Q: What does transition-state theory on r2SCAN+rVV10 give for the reaction MoCp2H2 → MoH(C5H5)2* + H* (MoCp2H2 = bis(cyclopentadienyl)dihydridomolybdenum) at a full inhibitor layer of bis(dimethylamino)dimethylsilane (bound by SiMe2(NMe2)2 → SiC4H12N* + C2H6N*; 1.3 per nm²) on clean W(110) surface (1.48 nm² surface unit cell, gas-phase pressure of 10 Pa) (remark: not checked against measurements; assumes that the H is carried off; from a constrained structure, not a true saddle; the inhibitors move aside, over an unknown barrier; the top may be a constrained point on the way into the layer; with estimated vibrations)?
A: The common logarithm of the net per-site reaction rate in s⁻¹ at 150 °C, competition from other reactions ignored is -15.4, the common logarithm of the net per-site reaction rate in s⁻¹ at 250 °C, competition from other reactions ignored is -12.6 and the common logarithm of the net per-site reaction rate in s⁻¹ at 350 °C, competition from other reactions ignored is -10.6.

Task: estimate the transition-state theory on rev-vdW-DF2//r2SCAN+rVV10 result for the reaction [C2H3O2]* + MoCl5 → Cl* + [C2H3O2]MoCl4* at a full inhibitor layer of acetic acid (bound by AcOH + OH* → C2H3O2* + H2O; 4.1 per nm²) on model native oxide of Mo: a-MoO$_{3}$, 4.1 OH nm⁻² (1.46 nm² surface unit cell, gas-phase pressure of 10 Pa) (remark: not checked against measurements; a structure isn't fully relaxed; from a constrained structure, not a true saddle; one patch of a glass that a learned potential made; the product can fall back, so it assumes a further step that takes 1 s; the reference layer relaxed to a lower form; with estimated vibrations).
Answer: common logarithm of the net per-site reaction rate in s⁻¹ at 250 °C, competition from other reactions ignored -5.8, common logarithm of the net per-site reaction rate in s⁻¹ at 400 °C, competition from other reactions ignored -7.6 and common logarithm of the net per-site reaction rate in s⁻¹ at 550 °C, competition from other reactions ignored -8.6

Task: estimate the transition-state theory on ωB97M-V//r2SCAN+rVV10 result for the reaction [C4H9O3P]H* + Hf(MeCp)2Me(OMe) → [C4H9O3P]Hf(MeCp)2(OMe)* + CH4 (Hf(MeCp)2Me(OMe) = methoxo(methyl)bis(methylcyclopentadienyl)hafnium) at a full inhibitor layer of butylphosphonic acid (bound by BuPO3H2 + OH* → PC4H10O3* + H2O; 3.4 per nm²) on amorphous SiO2 with 4.1 OH per nm² (1.45 nm² cell, gas at 10 Pa) (remark: not checked against measurements; a spectator ligand has slipped on or left its metal; from a constrained structure, not a true saddle; one patch of a glass that a learned potential made; the separated products may be too high; the slab has a lower form; the top may be a constrained point on the way into the layer; with estimated vibrations).
Answer: common logarithm of the net per-site reaction rate in s⁻¹ at 150 °C, competition from other reactions ignored -7.0, common logarithm of the net per-site reaction rate in s⁻¹ at 250 °C, competition from other reactions ignored -6.2 and common logarithm of the net per-site reaction rate in s⁻¹ at 350 °C, competition from other reactions ignored -5.7

Task: estimate the transition-state theory on ωB97M-V//r2SCAN+rVV10 result for the reaction O-H* + HfCl4 → O-HfCl3* + HCl at a full inhibitor layer of dichlorodimethylsilane (bound by SiMe2Cl2 + H* → SiC2H6Cl* + HCl; 3.3 per nm²), less one molecule per cell, on amorphous HfO2 with 6.7 OH per nm² (1.19 nm² cell, gas at 10 Pa) (remark: not checked against measurements; one patch of a glass that a learned potential made; with estimated vibrations).
Answer: common logarithm of the net per-site reaction rate in s⁻¹ at 150 °C, competition from other reactions ignored -1.9, common logarithm of the net per-site reaction rate in s⁻¹ at 250 °C, competition from other reactions ignored 0.4 and common logarithm of the net per-site reaction rate in s⁻¹ at 350 °C, competition from other reactions ignored 0.3

Task: estimate the transition-state theory on HSE06-D3(BJ)//r2SCAN+rVV10 result for the reaction [C6H5O]* + Ru(EtCp)2 → EtCp* + [C6H5O]Ru(EtCp) (Ru(EtCp)2 = bis(ethylcyclopentadienyl)ruthenium) at a full inhibitor layer of phenol (bound by phenol → C6H5O* + H*; 1.7 per nm²) on amorphous Si$_{3}$N$_{4}$ with 4.3 NH$_{2}$ and 4.3 NH per 100 Å² of surface (1.16 nm² surface unit cell, gas-phase pressure of 10 Pa) (remark: not checked against measurements; from a constrained structure, not a true saddle; its edge-sharing tetrahedra may be unusually reactive; one patch of a glass that a learned potential made; the final products' energy is unknown; the slab has a lower form; with estimated vibrations).
Answer: common logarithm of the net per-site reaction rate in s⁻¹ at 150 °C, competition from other reactions ignored -58.2, common logarithm of the net per-site reaction rate in s⁻¹ at 250 °C, competition from other reactions ignored -47.4 and common logarithm of the net per-site reaction rate in s⁻¹ at 350 °C, competition from other reactions ignored -40.0

Q: What does transition-state theory on rev-vdW-DF2//r2SCAN+rVV10 give for the reaction C2F3O2* → C2F3O* + O* at a full inhibitor layer of CF3COOH (bound by CF3COOH → C2O2F3* + ½ H2; 6.3 per nm²) on clean Ru(0001) surface (slab cell with a surface area of 1.57 nm²) (remark: r2SCAN+rVV10 missed its lab check on layers' densities and losses; faster ways of decomposing weren't searched; the loss may only thin the layer; the product can fall back, so it assumes a further step that takes 1 s; the products may lie far above their lowest places; with estimated vibrations)?
A: The common logarithm of the net per-site reaction rate in s⁻¹ at 150 °C, competition from other reactions ignored is -9.6, the common logarithm of the net per-site reaction rate in s⁻¹ at 250 °C, competition from other reactions ignored is -7.8 and the common logarithm of the net per-site reaction rate in s⁻¹ at 350 °C, competition from other reactions ignored is -6.6.

Q: What does transition-state theory on optB88-vdW//r2SCAN+rVV10 give for the reaction Ru(EtCp)(dmpd) → C14H19Ru* + H* (by C-H scission; Ru(EtCp)(dmpd) = (2,4-dimethylpentadienyl)(ethylcyclopentadienyl)ruthenium) on clean Mo(110) surface (1.12 nm² surface unit cell, gas-phase pressure of 10 Pa) (remark: r2SCAN+rVV10 missed its lab check on sticking probabilities; a lower path may exist; assumes that the H is carried off; crowded by its periodic images; the adsorbed molecule has a nearly broken bond)?
A: The common logarithm of the net per-site reaction rate in s⁻¹ at 150 °C, competition from other reactions ignored is 3.5, the common logarithm of the net per-site reaction rate in s⁻¹ at 250 °C, competition from other reactions ignored is 4.1, the common logarithm of the net per-site reaction rate in s⁻¹ at 350 °C, competition from other reactions ignored is 4.1 and the common logarithm of the net per-site reaction rate in s⁻¹ at 450 °C, competition from other reactions ignored is 4.1.

Q: What does transition-state theory on r2SCAN+rVV10 give for the reaction HfCp(NMe2)3 → C11H22HfN3* + H* (by C-H scission; HfCp(NMe2)3 = (cyclopentadienyl)tris(dimethylamido)hafnium) on bare NiAl(110) (0.92 nm² cell, gas at 10 Pa) (remark: this method missed its lab check on sticking probabilities; assumes that the H is carried off; crowded by its periodic images)?
A: The common logarithm of the net per-site reaction rate in s⁻¹ at 150 °C, competition from other reactions ignored is -0.9, the common logarithm of the net per-site reaction rate in s⁻¹ at 250 °C, competition from other reactions ignored is -1.5, the common logarithm of the net per-site reaction rate in s⁻¹ at 350 °C, competition from other reactions ignored is -1.9 and the common logarithm of the net per-site reaction rate in s⁻¹ at 450 °C, competition from other reactions ignored is -2.1.

Task: estimate the transition-state theory on ωB97M-V//r2SCAN+rVV10 result for the reaction O-H* + Si3H8 → O-SiH(SiH3)2* + H2 on a-Al$_{2}$O$_{3}$ with an OH site density of 7.2 sites/nm² (1.11 nm² surface unit cell, gas-phase pressure of 10 Pa) (remark: r2SCAN+rVV10 missed its lab check on sticking probabilities; a higher saddle may lie on the way; an unconfirmed saddle; an upper limit; from a constrained structure, not a true saddle; includes a surface proton's move; one patch of a glass that a learned potential made; other bonds change too; the slab has a lower form).
Answer: common logarithm of the net per-site reaction rate in s⁻¹ at 150 °C, competition from other reactions ignored -6.5, common logarithm of the net per-site reaction rate in s⁻¹ at 250 °C, competition from other reactions ignored -5.6, common logarithm of the net per-site reaction rate in s⁻¹ at 350 °C, competition from other reactions ignored -5.0 and common logarithm of the net per-site reaction rate in s⁻¹ at 450 °C, competition from other reactions ignored -4.5

Q: What does transition-state theory on r2SCAN+rVV10 give for the reaction MoF6 → MoF4* + F* + F* (in which further bonds part too) on bare WC(0001) with W termination (0.88 nm² surface unit cell, gas-phase pressure of 10 Pa) (remark: this method missed its lab check on sticking probabilities; a higher saddle may lie on the way; an upper limit; no saddle was found; other bonds change too)?
A: The common logarithm of the net per-site reaction rate in s⁻¹ at 150 °C, competition from other reactions ignored is 4.2, the common logarithm of the net per-site reaction rate in s⁻¹ at 250 °C, competition from other reactions ignored is 4.2, the common logarithm of the net per-site reaction rate in s⁻¹ at 350 °C, competition from other reactions ignored is 4.2 and the common logarithm of the net per-site reaction rate in s⁻¹ at 450 °C, competition from other reactions ignored is 4.1.

Task: estimate the transition-state theory on HSE06-D3(BJ)//r2SCAN+rVV10 result for the reaction Ru(cymene)(chd·H)* + H2 → RuH(cymene)(chd·H)* + H* (with that H on an atom that held the fragment) on hydroxylated monoclinic ZrO2(-111), with 4.5 bridging OH per nm², carrying the product of O-H* + Ru(cymene)(chd) → O-Ru(cymene)(chd·H)* (1.33 nm² surface unit cell, gas-phase pressure of 10 Pa) (remark: not checked against measurements; a lower path may exist; the product can fall back, so it assumes a further step that takes 1 s; with estimated vibrations).
Answer: common logarithm of the net per-site reaction rate in s⁻¹ at 150 °C, competition from other reactions ignored -7.7, common logarithm of the net per-site reaction rate in s⁻¹ at 250 °C, competition from other reactions ignored -8.3, common logarithm of the net per-site reaction rate in s⁻¹ at 350 °C, competition from other reactions ignored -8.7 and common logarithm of the net per-site reaction rate in s⁻¹ at 450 °C, competition from other reactions ignored -9.0

Task: estimate the transition-state theory on optB88-vdW//r2SCAN+rVV10 result for the reaction Ru(tmm)(CO)3 → Ru(tmm)(CO)2* + CO* (Ru(tmm)(CO)3 = tricarbonyl(trimethylenemethane)ruthenium) at a full inhibitor layer of benzenethiol (bound by PhSH → C6H5S* + ½ H2; 5.4 per nm²) on clean Cu(111) surface (1.48 nm² surface unit cell, gas-phase pressure of 10 Pa) (remark: not checked against measurements; a surface atom is drawn up, over an unknown barrier; from a constrained structure, not a true saddle; the final products' energy is unknown; with estimated vibrations).
Answer: common logarithm of the net per-site reaction rate in s⁻¹ at 150 °C, competition from other reactions ignored -27.5, common logarithm of the net per-site reaction rate in s⁻¹ at 250 °C, competition from other reactions ignored -22.5 and common logarithm of the net per-site reaction rate in s⁻¹ at 350 °C, competition from other reactions ignored -19.0

Q: What does transition-state theory on optB88-vdW//r2SCAN+rVV10 give for the reaction Ru(EtCp)2 → C14H17Ru* + H* (by C-H scission, and then H2O leaves to the gas; Ru(EtCp)2 = bis(ethylcyclopentadienyl)ruthenium) at a full inhibitor layer of 3-hexyne (bound by hexyne + H* → C6H11*; 2.8 per nm²) on wurtzite CoO(0001) with 5.7 bridging OH per nm² (a model of native cobalt oxide) (1.40 nm² surface unit cell, gas-phase pressure of 10 Pa) (remark: not checked against measurements; from a constrained structure, not a true saddle; the highest top is that of the by-product's leaving; the true top may be higher; this method nearly closes the oxide's gap; with estimated vibrations)?
A: The common logarithm of the net per-site reaction rate in s⁻¹ at 150 °C, competition from other reactions ignored is -22.9, the common logarithm of the net per-site reaction rate in s⁻¹ at 250 °C, competition from other reactions ignored is -18.8 and the common logarithm of the net per-site reaction rate in s⁻¹ at 350 °C, competition from other reactions ignored is -15.9.

Q: What does transition-state theory on optB88-vdW//r2SCAN+rVV10 give for the reaction Hf(NMe2)4 → C8H23HfN4* + H* (by C-H scission; Hf(NMe2)4 = tetrakis(dimethylamido)hafnium) at a full inhibitor layer of (dimethylamino)trimethylsilane (bound by SiMe3(NMe2) → SiC5H14N* + ½ H2; 2.0 per nm²), less one molecule per cell, on bare Rh(111) (0.99 nm² cell, gas at 10 Pa) (remark: not checked against measurements; assumes that the H is carried off; its electronic state is in doubt; r2SCAN+rVV10's magnetism here may be an artefact; with estimated vibrations)?
A: The common logarithm of the net per-site reaction rate in s⁻¹ at 150 °C, competition from other reactions ignored is 3.9, the common logarithm of the net per-site reaction rate in s⁻¹ at 250 °C, competition from other reactions ignored is 2.2 and the common logarithm of the net per-site reaction rate in s⁻¹ at 350 °C, competition from other reactions ignored is 0.8.

Task: estimate the transition-state theory on rev-vdW-DF2//r2SCAN+rVV10 result for the reaction hexyne → C6H10* (in which its C bonds to the surface's N; hexyne = 3-hexyne) on clean distorted cubic-phase TaN(100) (1.54 nm² surface unit cell, gas-phase pressure of 10 Pa) (remark: this method missed its lab check on sticking probabilities; a structure isn't fully relaxed; its electronic state is in doubt; the ideal slab's distortion is peculiar to this cell; the product can fall back, so it assumes a further step that takes 1 s; with estimated vibrations).
Answer: common logarithm of the net per-site reaction rate in s⁻¹ at 150 °C, competition from other reactions ignored -4.1, common logarithm of the net per-site reaction rate in s⁻¹ at 250 °C, competition from other reactions ignored -3.5, common logarithm of the net per-site reaction rate in s⁻¹ at 350 °C, competition from other reactions ignored -3.2 and common logarithm of the net per-site reaction rate in s⁻¹ at 450 °C, competition from other reactions ignored -3.1

Q: What does transition-state theory on optB88-vdW//r2SCAN+rVV10 give for the reaction O-H* + Hf(NMe2)4 → O-Hf(NMe2)3* + HNMe2 (Hf(NMe2)4 = tetrakis(dimethylamido)hafnium) at a full inhibitor layer of 3-hexyne (bound by hexyne + H* → C6H11*; 3.1 per nm²) on O-covered TiN(111) (1 ML O in the sites the next N layer would occupy), 1/3 of the O carrying H (1.62 nm² surface unit cell, gas-phase pressure of 10 Pa) (remark: not checked against measurements; from a constrained structure, not a true saddle; the final products' energy is unknown; with estimated vibrations)?
A: The common logarithm of the net per-site reaction rate in s⁻¹ at 150 °C, competition from other reactions ignored is -65.7, the common logarithm of the net per-site reaction rate in s⁻¹ at 250 °C, competition from other reactions ignored is -54.2 and the common logarithm of the net per-site reaction rate in s⁻¹ at 350 °C, competition from other reactions ignored is -46.3.

Task: estimate the transition-state theory on optB88-vdW//r2SCAN+rVV10 result for the reaction C5H13O3Si* + H2O → C5H14O3Si + OH* at a full inhibitor layer of trimethoxy(propyl)silane (bound by Si(nPr)(OMe)3 + H* → SiC5H13O2* + CH4O; 2.0 per nm²) on amorphous WO3 with 4.1 OH per nm² (a model of tungsten's native oxide) (1.46 nm² cell, gas at 10 Pa) (remark: r2SCAN+rVV10 missed its lab check on layers' densities and losses; a higher saddle may lie on the way; one patch of a glass that a learned potential made; with estimated vibrations).
Answer: common logarithm of the net per-site reaction rate in s⁻¹ at 150 °C, competition from other reactions ignored -12.4, common logarithm of the net per-site reaction rate in s⁻¹ at 250 °C, competition from other reactions ignored -10.0, common logarithm of the net per-site reaction rate in s⁻¹ at 350 °C, competition from other reactions ignored -8.3 and common logarithm of the net per-site reaction rate in s⁻¹ at 450 °C, competition from other reactions ignored -7.1

Q: What does transition-state theory on optB88-vdW//r2SCAN+rVV10 give for the reaction Mo(PhEt)2 → Mo(PhEt)* + PhEt (Mo(PhEt)2 = bis(ethylbenzene)molybdenum) on OH-terminated 4H-SiC(0001) (one OH per surface Si atom) (0.98 nm² surface unit cell, gas-phase pressure of 10 Pa) (remark: r2SCAN+rVV10 missed its lab check on sticking probabilities; a lower path may exist; an electron probably moves on adsorption; crowded by its periodic images; on the hexagonally stacked one of this polytype's two terraces; the path was followed in a higher electronic state; the saddle covers only part of the step; the saddle may be that of another motion)?
A: The common logarithm of the net per-site reaction rate in s⁻¹ at 150 °C, competition from other reactions ignored is -14.7, the common logarithm of the net per-site reaction rate in s⁻¹ at 250 °C, competition from other reactions ignored is -12.0, the common logarithm of the net per-site reaction rate in s⁻¹ at 350 °C, competition from other reactions ignored is -10.2 and the common logarithm of the net per-site reaction rate in s⁻¹ at 450 °C, competition from other reactions ignored is -8.9.

Q: What does transition-state theory on HSE06-D3(BJ)//r2SCAN+rVV10 give for the reaction Si-H* + Ru(EtCp)2 → Si-Ru(EtCp)* + EtCpH (Ru(EtCp)2 = bis(ethylcyclopentadienyl)ruthenium) on hydrogen-passivated Si$_{0.5}$Ge$_{0.5}$(100)-(2×1) surface with a single H on every dimer atom (1.22 nm² surface unit cell, gas-phase pressure of 10 Pa) (remark: r2SCAN+rVV10 missed its lab check on sticking probabilities; a lower path may exist; one random arrangement of the alloy; with estimated vibrations)?
A: The common logarithm of the net per-site reaction rate in s⁻¹ at 150 °C, competition from other reactions ignored is -20.4, the common logarithm of the net per-site reaction rate in s⁻¹ at 250 °C, competition from other reactions ignored is -15.6, the common logarithm of the net per-site reaction rate in s⁻¹ at 350 °C, competition from other reactions ignored is -12.3 and the common logarithm of the net per-site reaction rate in s⁻¹ at 450 °C, competition from other reactions ignored is -10.0.

Task: estimate the transition-state theory on rev-vdW-DF2//r2SCAN+rVV10 result for the reaction C2H5O* → C2H4O + H* at a full inhibitor layer of ethanol (bound by EtOH → C2H5O* + H*; 5.1 per nm²) on clean TiSi$_{2}$(001) with the C54 structure (slab cell with a surface area of 1.57 nm²) (remark: r2SCAN+rVV10 missed its lab check on layers' densities and losses; a lower path may exist; the loss may only thin the layer; the slab has a lower form; with estimated vibrations).
Answer: common logarithm of the net per-site reaction rate in s⁻¹ at 150 °C, competition from other reactions ignored -6.7, common logarithm of the net per-site reaction rate in s⁻¹ at 250 °C, competition from other reactions ignored -2.5, common logarithm of the net per-site reaction rate in s⁻¹ at 350 °C, competition from other reactions ignored 0.0 and common logarithm of the net per-site reaction rate in s⁻¹ at 450 °C, competition from other reactions ignored 1.7

Task: estimate the transition-state theory on optB88-vdW//r2SCAN+rVV10 result for the reaction Mo(CO)6 → MoC6O6* (in which the surface's O-H bond parts) on wurtzite-phase ZnO(0001) hydroxylated to a coverage of 5.6 bridge-bonded OH per nm² (1.08 nm² surface unit cell, gas-phase pressure of 10 Pa) (remark: r2SCAN+rVV10 missed its lab check on sticking probabilities; the polar slab has an unscreened field; the product can fall back, so it assumes a further step that takes 1 s).
Answer: common logarithm of the net per-site reaction rate in s⁻¹ at 150 °C, competition from other reactions ignored -0.8, common logarithm of the net per-site reaction rate in s⁻¹ at 250 °C, competition from other reactions ignored -3.6, common logarithm of the net per-site reaction rate in s⁻¹ at 350 °C, competition from other reactions ignored -5.4 and common logarithm of the net per-site reaction rate in s⁻¹ at 450 °C, competition from other reactions ignored -6.7

Q: What does transition-state theory on ωB97M-V//r2SCAN+rVV10 give for the reaction Mo(cht)(CO)2* + H2 → MoH(CO)2(cht·H)* (with further changes of bonds) on amorphous Ta$_{2}$O$_{5}$ with 4.7 OH/nm² after Mo(cht)(CO)$_{3}$ → Mo(cht)(CO)$_{2}$* + CO (1.27 nm² surface unit cell, gas-phase pressure of 10 Pa) (remark: not checked against measurements; a higher saddle may lie on the way; one patch of a glass that a learned potential made; other bonds change too; the product can fall back, so it assumes a further step that takes 1 s; the slab has a lower form)?
A: The common logarithm of the net per-site reaction rate in s⁻¹ at 150 °C, competition from other reactions ignored is -16.6, the common logarithm of the net per-site reaction rate in s⁻¹ at 250 °C, competition from other reactions ignored is -15.4, the common logarithm of the net per-site reaction rate in s⁻¹ at 350 °C, competition from other reactions ignored is -14.7 and the common logarithm of the net per-site reaction rate in s⁻¹ at 450 °C, competition from other reactions ignored is -14.2.